Simulation summary

At the r2SCAN+rVV10 level, Pca2₁ ZrO₂ with 6.25% Cr on cation sites, compensated by vacancies on 1.56% of O sites (cell and ions relaxed to zero stress, single Zr₃₀Cr₂O₆₃ SQS cell) shows a volume per cation of 33.66 Å³, a mean displacement of the anions along the polar axis from the cubic fluorite positions of 0.262 Å and a net spin moment per supercell from a spin-parallel start of 6 Bohr magnetons.
According to r2SCAN+rVV10, layered hexagonal (held flat) GaN with Sc on 8.33% of the cation sites (clamped to the wurtzite phase's (0001) plane at +3% biaxial strain, one quasi-random Ga44Sc4N48 cell) has a volume per cation of 22.37 Å³, an axial ratio c/a of 1.435 and a σ_in-plane, mean (+ tensile, − compressive) of -4.6 GPa.